compound	space group	case	method	remark	isotropic ⁷⁵As hyperfine coupling a [MHz]	axial ⁷⁵As hyperfine coupling b (A∥ = a + 2b) [MHz]
zinc-blende GaAs	F-43m	Au on Ga's site, charge +1, spin 3/2, about C3v symmetry, nucleus: As with 4 Ga at 2.45 to 2.46 Å, 6.19 Å from the atom with the most spin, mean of 6 alike	r2SCAN on HSE06 geometries	the ground state is unsure; the isotropic part lacks core polarization; in a test radical the isotropic part was over 25% off the all-electron value	6.15	5.62